With hybrid DFT (HSE06), we obtain for B on Ga's site next to a vacancy of Ga in wurtzite GaN (space group P63mc) (charge -1, spin 1, about C1 symmetry, nucleus: Ga with 4 N at 1.92 to 1.99 Å, 3.62 Å from the atom with the most spin) (remark: the isotropic part lacks core polarization) a ⁶⁹Ga principal hyperfine coupling constant (smallest in magnitude) of -52.9 MHz, a gallium-69 hyperfine parameter along the principal axis of second-strongest coupling of -54.4 MHz and a ⁶⁹Ga principal hyperfine coupling constant (largest in magnitude) of -54.8 MHz.

Calculations on Mg on Ga's site next to a vacancy of O in β-Ga2O3 (space group C2/m) (charge 0, spin 1/2, on the O site with 3 Ga at a mean 1.91 Å and the Ga site with 6 O at a mean 2.00 Å, about C1 symmetry, nucleus: Ga with 3 O at 1.84 to 1.87 Å, with the most spin) with hybrid DFT (HSE06) (remark: this charge is never the stable one; the isotropic part lacks core polarization) yield a ⁶⁹Ga principal hyperfine coupling constant (smallest in magnitude) of 2333 MHz, a gallium-69 hyperfine parameter along the principal axis of second-strongest coupling of 2333 MHz and a ⁶⁹Ga principal hyperfine coupling constant (largest in magnitude) of 2572 MHz.